Task: estimate the HSE06 on r2SCAN geometries result for an O atom (bonded to 3 In and 1 Zn; 3.03 Å from the defect) at interstitial H (charge -1; as H on metal; nearest metals Zn at 1.7 Å, In at 1.8 Å, Ga at 2.5 Å, Zn at 3.3 Å and Zn at 3.3 Å) in melt-quenched amorphous InGaZnO4 (quench rate 270 K/ps) (remark: such values missed their lab check; a learned potential made the glass; usually not the lowest form at this charge).
Answer: ¹⁷O QCC (C_Q) 0.79 MHz